Computed values

We ran LAK ΔSCF on r²SCAN geometries on a Zn atom (neighbours O at 1.98, 2.02, 2.04, 2.06 and 2.25 Å; nearest metal Ga at 2.95 Å) in a-InGaZnO<sub>4</sub> (cooling rate 3 K/ps) (defect-free, quenched sample 7) (remark: not checked against measurements; a learned potential made the glass) and found that its ΔE<sub>B</sub>(Zn 2p) with respect to the pristine-film Zn average is 0.01 eV. When a Zn atom (neighbours O at 1.89, 1.93 and 1.99 Å; H at 1.66 Å; nearest metal Zn at 2.95 Å; 1.66 Å from the defect) at interstitial H (charge -1; as H on metal; nearest metals Zn at 1.7 Å, In at 1.9 Å, Zn at 2.5 Å, Zn at 3.2 Å and In at 3.3 Å) in amorphous In-Zn mixed oxide with a molar In-to-Zn ratio of 1:1 is calculated with r²SCAN ΔSCF (remark: not checked against measurements; a learned potential made the glass; usually not the lowest form at this charge; without the cell's charged background, about 0.2 eV higher per unit of positive charge), the ΔE<sub>B</sub>(Zn 2p) with respect to the pristine-film Zn average is -0.24 eV. When a Zn atom (with a share of the trapped electrons; neighbours O at 1.97, 1.99 and 2.00 Å; nearest metal Zn at 2.61 Å; 2.11 Å from the defect) at an O vacancy (charge 0; the missing O was bonded to 4 Zn; nearest metals Zn at 1.4 Å, Zn at 1.7 Å, Zn at 2.1 Å, Zn at 2.5 Å and Zn at 3.6 Å) in amorphous In-Zn oxide (In:Zn = 1:5) is calculated with HSE06 ΔSCF on r²SCAN geometries (remark: not checked against measurements; a learned potential made the glass), the ΔE<sub>B</sub>(Zn 2p) with respect to the pristine-film Zn average is 0.25 eV. When a Zn atom (neighbours O at 1.94, 1.97, 2.00 and 2.00 Å; nearest metal Ga at 3.05 Å; 2.59 Å from the defect) at interstitial H (charge +1; as a hydroxyl; nearest metals Zn at 2.4 Å, In at 2.4 Å, Zn at 2.6 Å, Ga at 2.7 Å and Zn at 2.9 Å) in amorphous indium gallium zinc oxide with an atomic ratio of In:Ga:Zn = 2:2:1 is calculated with HSE06 ΔSCF on r²SCAN geometries (remark: not checked against measurements; a learned potential made the glass; without the cell's charged background, about 0.2 eV higher per unit of positive charge), the ΔE<sub>B</sub>(Zn 2p) with respect to the pristine-film Zn average is 0.30 eV. When a Zn atom (with a share of the trapped electrons; neighbours O at 1.96, 2.09 and 2.19 Å; nearest metal Ga at 2.57 Å; 1.72 Å from the defect) at an O vacancy (charge 0; the missing O was bonded to 1 In, 1 Ga and 2 Zn; nearest metals Ga at 1.6 Å, Zn at 1.7 Å, In at 2.4 Å, Zn at 2.6 Å and Zn at 3.3 Å) in amorphous In-Ga-Zn oxide (In:Ga:Zn = 1:1:4) is calculated with HSE06 ΔSCF on r²SCAN geometries (remark: not checked against measurements; a learned potential made the glass), the ΔE<sub>B</sub>(Zn 2p) with respect to the pristine-film Zn average is 0.34 eV. When a Zn atom (neighbours O at 1.94, 2.06 and 2.12 Å; H at 1.54 Å; nearest metal Zn at 2.95 Å; 1.54 Å from the defect) at interstitial H (charge -1; as H on metal; nearest metals Zn at 1.5 Å, Zn at 1.9 Å, Zn at 2.3 Å, In at 2.7 Å and Zn at 3.3 Å) in amorphous indium gallium zinc oxide with an atomic ratio of In:Ga:Zn = 2:1:2 is calculated with HSE06 ΔSCF on r²SCAN geometries (remark: not checked against measurements; a learned potential made the glass; usually not the lowest form at this charge; includes a lasting rearrangement of the glass; without the cell's charged background, about 0.2 eV higher per unit of positive charge), the ΔE<sub>B</sub>(Zn 2p) with respect to the pristine-film Zn average is 0.11 eV. We ran r²SCAN ΔSCF on a H interstitial in B4 zinc monoxide (charge +1, atom: Zn with 4 O at 1.91 to 2.26 Å and 3 Zn at 2.74 Å, 2.1 Å from the defect) (remark: such values missed their lab check, which had only other elements) and found that its Zn 2p core-level binding energy shift from the defect-free crystal is 1.10 eV, its initial-state contribution to the Zn 2p core-level shift relative to the perfect crystal is 1.36 eV and its screening contribution to the Zn 2p binding-energy shift with respect to the pristine crystal is -0.26 eV. When a metal with a share of the trapped electrons at an O vacancy holding one H (charge -1; with two electrons trapped on metals) in amorphous indium gallium zinc oxide with an atomic ratio of In:Ga:Zn = 1:3:2 is calculated with LAK ΔSCF on r²SCAN geometries (remark: not checked against measurements; a learned potential made the glass; without the cell's charged background, about 0.2 eV higher per unit of positive charge; most sites may ionize in a larger cell; some sites include a lasting rearrangement of the glass; most sites are probably less stable than at charge +1), the ΔE<sub>B</sub>(Zn 2p) relative to the Zn average in the defect-free film (mean of 5 sites where the atom is Zn) is -0.30 eV, the Zn 2p binding energy minus its mean value in the defect-free film (minimum over 5 Zn sites) is -0.91 eV and the XPS binding-energy shift of Zn 2p from the zinc average in the defect-free film (highest value among 5 sites where the probed atom is Zn) is 0.27 eV. We ran HSE06 ΔSCF on r²SCAN geometries on a Zn atom (neighbours O at 1.93, 2.00 and 2.02 Å; H at 1.69 Å; nearest metal Zn at 3.06 Å; 1.69 Å from the defect) at an O vacancy holding one H (charge +1; as H on metal; the missing O was bonded to 3 In and 1 Zn; nearest metals Zn at 2.1 Å, In at 2.1 Å, In at 2.6 Å, In at 3.1 Å and In at 3.2 Å) in amorphous In-Zn oxide (In:Zn = 1:2) (remark: not checked against measurements; a learned potential made the glass; without the cell's charged background, about 0.2 eV higher per unit of positive charge) and found that its ΔE<sub>B</sub>(Zn 2p) with respect to the pristine-film Zn average is -0.04 eV. We ran LAK ΔSCF on r²SCAN geometries on the nearest metal to an H on metal at an O vacancy holding two H (charge 0) in amorphous In-Zn mixed oxide with a molar In-to-Zn ratio of 1:3 (remark: not checked against measurements; a learned potential made the glass; some sites include a lasting rearrangement of the glass) and found that its ΔE<sub>B</sub>(Zn 2p) relative to the Zn average in the defect-free film (mean of 7 sites where the atom is Zn) is 0.17 eV, its Zn 2p binding energy minus its mean value in the defect-free film (minimum over 7 Zn sites) is -0.03 eV, its XPS binding-energy shift of Zn 2p from the zinc average in the defect-free film (highest value among 7 sites where the probed atom is Zn) is 0.35 eV and its Zn 2p ΔBE spread (1σ over the 7 selected sites that are Zn) is 0.14 eV. When a Zn atom (bonded to 4 O at 1.87 to 2.11 Å; 4.0 Å from the defect's centre; 1.3 Å into the amorphous HfO2 from the interface) at an O vacancy with added F (charge +1; 0.8 Å into the amorphous InGaZnO4 from the interface) in a stack of amorphous HfO<sub>2</sub>/amorphous InGaZnO<sub>4</sub> heterostructure is calculated with r²SCAN ΔSCF on HSE06 geometries (remark: atoms' shifts narrowly missed their lab check; one small model of the interface; includes a wider rearrangement of the stack; atoms move off their sites), the Zn 2p chemical shift relative to the same atom in the absence of the defect is 0.23 eV. When a Zn atom (neighbours O at 1.87, 2.01, 2.03 and 2.12 Å; nearest metal Zn at 2.83 Å; 2.14 Å from the defect) at an O vacancy (charge +2; the missing O was bonded to 2 In and 1 Zn; nearest metals Zn at 2.1 Å, In at 2.4 Å, In at 2.4 Å, Zn at 3.0 Å and In at 3.3 Å) in amorphous indium gallium zinc oxide with an atomic ratio of In:Ga:Zn = 5:1:6 is calculated with r²SCAN ΔSCF (remark: not checked against measurements; a learned potential made the glass; includes a lasting rearrangement of the glass; without the cell's charged background, about 0.2 eV higher per unit of positive charge), the ΔE<sub>B</sub>(Zn 2p) with respect to the pristine-film Zn average is 0.27 eV. When a Zn atom (neighbours O at 1.87, 2.06, 2.20 and 2.20 Å; H at 1.90 Å; nearest metal Ga at 2.85 Å; 1.9 Å from the defect) at an O vacancy holding two H (charge 0; as two H on metals; the missing O was bonded to 2 In and 2 Zn; nearest metals Zn at 2.0 Å, In at 2.1 Å, In at 2.2 Å, Zn at 2.5 Å and Zn at 3.4 Å) in amorphous In-Ga-Zn oxide (In:Ga:Zn = 2:1:1) is calculated with r²SCAN ΔSCF (remark: not checked against measurements; a learned potential made the glass), the ΔE<sub>B</sub>(Zn 2p) with respect to the pristine-film Zn average is 0.54 eV. When a Zn atom (bonded to 3 O at 1.93 to 2.00 Å; 0.2 Å into the amorphous InGaZn4O7 from the interface) in a stack of amorphous Al<sub>2</sub>O<sub>3</sub>/amorphous InGaZn<sub>4</sub>O<sub>7</sub> heterostructure is calculated with r²SCAN ΔSCF on HSE06 geometries (remark: atoms' shifts narrowly missed their lab check; one small model of the interface), the Zn 2p core-level shift with respect to the mean binding energy in the a-InGaZn<sub>4</sub>O<sub>7</sub> interior is 1.22 eV. When a Zn atom (with a share of the trapped electrons; neighbours O at 1.94, 1.96 and 2.16 Å; nearest metal Zn at 2.53 Å; 2.77 Å from the defect) at interstitial H (charge -1; as a hydroxyl; nearest metals Ga at 2.5 Å, Zn at 2.8 Å, In at 2.9 Å, Ga at 3.0 Å and Zn at 3.3 Å) in amorphous In-Ga-Zn oxide (In:Ga:Zn = 1:1:2) is calculated with HSE06 ΔSCF on r²SCAN geometries (remark: not checked against measurements; a learned potential made the glass; metals trap two of the electrons, and in HSE06 such forms are almost never as stable as charge +1; includes a lasting rearrangement of the glass; without the cell's charged background, about 0.2 eV higher per unit of positive charge), the ΔE<sub>B</sub>(Zn 2p) with respect to the pristine-film Zn average is 0.19 eV. We ran r²SCAN ΔSCF on a Zn atom (neighbours O at 1.89, 1.98, 2.01 and 2.12 Å; nearest metal Zn at 2.80 Å) in amorphous Ga-Zn mixed oxide with a molar Ga-to-Zn ratio of 1:1 (defect-free, quenched sample 2) (remark: not checked against measurements; a learned potential made the glass) and found that its ΔE<sub>B</sub>(Zn 2p) with respect to the pristine-film Zn average is -0.10 eV.